First-principles data

When Pb2F3 [Pca2_1] is calculated with r2SCAN+rVV10, the volume is 18.5 A^3/atom.
When paramontroseite VO2 [Pnma] is calculated with DFT-r2SCAN, the maximum atomic magnetic moment μ_max is 0.85 μB, the magnetic polarization J is 0.37 T, the magnitude of the spin polarisation of the Fermi-level density of states is 100 % and the energy change from FM to the most stable non-FM ordering is 14 meV per magnetic atom.
We ran DFT-r2SCAN on chalcopyrite AgGaTe2 and found that its net spin moment is 0.00 Bohr magnetons per atom.
When Sr2YBiSe5 [P-1] is calculated with DFT-r2SCAN, the computed smallest direct gap is 2.65 eV.
When Fe8Pd9Pt9 [P4/m] is calculated with DFT-r2SCAN, the E_f is -0.24 eV per atom.
When the RuOs2O6 (1 1 0) surface [P4_2/mnm] is calculated with DFT-r2SCAN, the surface energy γ is 1.49 J/m².
We ran DFT-r2SCAN on BaWS4 [I41/a] and found that its ε∞ (r2SCAN) is 5.30.
We ran DFT-PBEsol on Ti4Mn4N [R-3m] and found that its E_f is -0.63 eV per atom.
When AgAsSe3 [Pna21] is calculated with r2SCAN+rVV10, the volume is 27.1 A^3/atom.
We ran r2SCAN+rVV10 on GaAl2MoTe6 [P1] and found that its E_f is -0.39 eV per atom.
When Zr3Se7 [C2/m] is calculated with r2SCAN+rVV10, the E_f is -1.43 eV per atom.
We ran DFT-r2SCAN on TlRuO3 [P-31c] and found that its bulk elastic modulus is 32 GPa.
When AlGe4N5 [Cmc2_1] is calculated with DFT-r2SCAN, the volume is 13.0 A^3/atom.
When Tl(OH)3 [R-3] is calculated with r2SCAN+rVV10, the shear modulus G is 28 GPa and the Young's modulus of elasticity is 75 GPa.
When PBr5 [F-43m] is calculated with diffusion Monte Carlo on cohesion (with LDA's fixed nodes, against r2SCAN), the cohesive energy correction ΔE_coh from diffusion quantum Monte Carlo is -0.08 eV per atom.
When Sc2Ir2B [Cmcm] is calculated with DFT-r2SCAN, the volume is 14.5 A^3/atom.
We ran DFT-r2SCAN on NdCrO3 [Pnma] and found that its E_f is -3.14 eV per atom.
When orthorhombic CoP is calculated with DFT-r2SCAN, the maximum atomic magnetic moment μ_max is 0.31 μB, the magnetic polarization J is 0.15 T, the magnitude of the spin polarisation of the Fermi-level density of states is 53 % and the energy change from FM to the most stable non-FM ordering is 7 meV per magnetic atom.
We ran DFT-r2SCAN on Fe8Si [R-3] and found that its shear modulus G is 82 GPa and its Young's modulus of elasticity is 213 GPa.
When Co6PdPt [Fm-3m] is calculated with DFT-PBEsol, the computed Eg is 0.00 eV.
We ran r2SCAN+rVV10 on CsRbKAuPb3Sn [P2_1/m] and found that its net spin moment is 0.00 Bohr magnetons per atom.
We ran DFT-r2SCAN on YIn(BO3)2 [R-3] and found that its shear modulus G is 67 GPa and its Young's modulus of elasticity is 176 GPa.
When BiRhRuO6 [P-31m] is calculated with r2SCAN+rVV10 (remark: the magnetic order is undecided), the maximum atomic magnetic moment μ_max is 1.28 μB, the magnetic polarization J is 0.10 T, the magnitude of the spin polarisation of the Fermi-level density of states is 99 % and the energy change from FM to the most stable non-FM ordering is -81 meV per magnetic atom.
We ran r2SCAN+D4 on tungstenite (WS2) [P6_3/mmc] and found that its net spin moment is 0.00 Bohr magnetons per atom.